First-principles data

ordered HfSnTe0.5S1.5Se2 (P1, #1) by DFT-r2SCAN => mean nearest-neighbour (NN) distance of tellurium for a coordination number of 2 2.740 Å